Simulation summary

Compound & Space group & System & Functional & Remark & Surface energy [J/m²] \\
\hline
CoAg$_2$Cu & No. 99 & (110) facet, 3.8 Å thick film & EAM (force field) & - & 1.3 \\
TiWC & No. 156 & (11$\bar{2}$0) facet, 6.0 Å thick film & PET-MAD-S 1.6 (machine-learned potential) & - & 3.7 \\
Fe$_2$PtPd & No. 47 & (110) facet, 4.3 Å thick film & DFT (PBEsol) & - & 2.0 \\
C40 NbSi$_2$ & No. 180 & (0001) facet, 4.4 Å thick film & DFT (PBEsol) & - & 2.4 \\
InAl$_2$N$_3$ & No. 156 & (11$\bar{2}$0) facet, 4.9 Å thick film & DFT (PBE) & - & 1.7 \\
ScBS3 & I-4m2 & (100) surface, 5.1 Å film & DFT (PBEsol) & - & 1.0 \\
Ru3Al & Immm & (010) surface, 8.6 Å film & optB88-vdW & doubtful: it includes the strain energy of another functional's geometry & 2.0 \\
HfZrSe$_4$ & No. 166 & (11$\bar{2}$0) facet, 7.4 Å thick film & DFT (PBEsol) & - & 0.4 \\
Be$_2$Cd$_3$S$_4$Te & No. 119 & (100) facet, 3.9 Å thick film & PBE+D3(BJ) & doubtful: it includes the strain energy of another functional's geometry & 0.4 \\
zinc-blende ZnS & F-43m & (110) surface, 5.7 Å film & WC & doubtful: it includes the strain energy of another functional's geometry & 0.5 \\
PtGa$_4$ & No. 68 & (110) facet, 10.1 Å thick film & rev-vdW-DF2 & doubtful: it includes the strain energy of another functional's geometry & 0.9 \\
Ge$_5$Si$_3$C$_2$ & No. 160 & (11$\bar{2}$0) facet, 5.4 Å thick film & MACE-MPA-0 (machine-learned potential) & - & 0.5 \\
CuGaSSe & Cc & (010) surface, 3.9 Å film & PET-OMAD-S (machine-learned potential) & - & 0.4 \\
TiNbSi$_4$ & No. 22 & (110) facet, 8.3 Å thick film & DFT (PBEsol) & - & 2.7 \\
WGeSi & No. 107 & (110) facet, 11.5 Å thick film & vdW-DF & doubtful: it includes the strain energy of another functional's geometry & 1.7 \\
GeSiO$_4$ & No. 20 & (110) facet, 10.0 Å thick film & SevenNet-l3i5 (machine-learned potential) & - & 1.0 \\
CoNi$_2$Al$_3$ & No. 65 & (100) facet, 4.0 Å thick film & PET-OMat-S (machine-learned potential) & - & 1.7 \\
Pt2Mo-type VNi$_2$ & - & (010) facet, 3.5 Å thick film & DFT-LDA & - & 3.7 \\
B3 ZnO & - & (110) facet, 4.9 Å thick film & rigid-ion Morse (force field) & - & 1.3 \\
ullmannite-type PdSbTe & - & (001) facet, 10.0 Å thick film & optB86b-vdW & doubtful: it includes the strain energy of another functional's geometry & 0.6 \\
Ag$_2$Cu$_2$Al & No. 107 & (110) facet, 8.4 Å thick film & DFT (PBEsol) & - & 1.3 \\
NbP & No. 109 & (110) facet, 7.1 Å thick film & revPBE & doubtful: it includes the strain energy of another functional's geometry & 2.0 \\
Ruddlesden-Popper Ba$_2$PbO$_4$ & No. 139 & (001) facet, 20.1 Å thick film & LDA (VWN) & doubtful: it includes the strain energy of another functional's geometry & 0.7 \\
In$_2$AlAs$_2$Sb & No. 44 & (100) facet, 6.5 Å thick film & PBE+D3 & doubtful: it includes the strain energy of another functional's geometry & 0.7 \\
L12 Fe$_3$Pt & No. 221 & (111) facet, 6.5 Å thick film & MEAM (force field) & - & 2.3 \\
LiAlBr4 & Cmmm & (100) surface, 12.6 Å film & PW91 & doubtful: it includes the strain energy of another functional's geometry & 0.4 \\
Ta$_2$VC$_3$ & No. 71 & (010) facet, 6.5 Å thick film & DFT (PBEsol) & - & 1.7 \\
BaGeF$_6$ & No. 166 & (11$\bar{2}$0) facet, 7.5 Å thick film & PET-OMat-S (machine-learned potential) & - & 0.2 \\
NiFe & No. 12 & (100) facet, 12.3 Å thick film & DFT (PBE) & - & 2.0 \\
FePd & R-3m & (11-20) surface, 8.0 Å film & DFT (PBEsol) & - & 2.0 \\
Fe2CoNi & P4/mmm & (110) surface, 6.2 Å film & MEAM (force field) & - & 2.1 \\
W4Mo & Fmmm & (010) surface, 9.0 Å film & DFT (PBE) & - & 3.2 \\